DFT results

Mg3PdGa2Al3 (space group P31m), neutral Mg vacancy, 27-atom cell by GGA-PBEsol => density of states within about 0.4 eV of the Fermi energy 0.375 states/eV per atom
δ-Pd2Al3 (space group P-3m1), Zr substituting for Al (6-fold site), 5.56% Zr by GGA-PBEsol => density of states within about 0.4 eV of the Fermi energy 0.286 states/eV per atom
tetragonal RhHg2 (space group P4/mmm), cadmium substituting for mercury (Cd_Hg), 1 in every 16 substituted by r²SCAN+SOC => density of states within about 0.4 eV of the Fermi energy 0.386 states/eV per atom
tetragonal ordered Ta0.75Nb0.25Co2 (space group P-4m2), zirconium substituting for tantalum (Zr_Ta) (next to 12 Co and 4 Ta), 1 in every 6 substituted by GGA-PBEsol => density of states within about 0.4 eV of the Fermi energy 1.405 states/eV per atom, spin polarization around the Fermi energy -7.86 %, M_tot per cell 3.738 μB, maximum local spin moment 0.262 μB
tetragonal HfPt2Ni (space group P4/mmm), tantalum substituting for hafnium (Ta_Hf), 1 in every 8 substituted by SOGGA => density of states within about 0.4 eV of the Fermi energy 0.469 states/eV per atom
MgAgZn2 (space group I-4m2), neutral Zn vacancy (site 1 of 2), 32-atom cell by r²SCAN (remark: doubtful) => density of states within about 0.4 eV of the Fermi energy 0.247 states/eV per atom
cubic ZrCo4Au (space group F-43m), platinum substituting for cobalt (Pt_Co), 1 in every 16 substituted by DFT-LDA => density of states within about 0.4 eV of the Fermi energy 1.334 states/eV per atom, spin polarization around the Fermi energy -61.29 %, M_tot per cell 17.42 μB, maximum local spin moment 1.262 μB
tetragonal YAu2Al4Si (space group P4/nmm), indium substituting for gold (In_Au) (5-fold site), 1 in every 8 substituted by r²SCAN+D3(BJ)-ATM+SOC => density of states within about 0.4 eV of the Fermi energy 0.194 states/eV per atom
monoclinic AgZnBi (space group C2/m) by SCAN+rVV10 => density of states within about 0.4 eV of the Fermi energy 0.263 states/eV per atom
Cu3SbS4 (space group Pmn21), P substituting for Sb, 1 in 4 by r²SCAN+SOC => density of states within about 0.4 eV of the Fermi energy 0.148 states/eV per atom
tetragonal CaAu6Ge2 (space group P4/mmm) by r²SCAN => density of states within about 0.4 eV of the Fermi energy 0.292 states/eV per atom
Pd6Ag5Sn (space group P2/m), neutral Pd vacancy (next to 6 Ag, 4 Pd and 2 Sn), 24-atom cell by r²SCAN+D3(BJ) => density of states within about 0.4 eV of the Fermi energy 0.272 states/eV per atom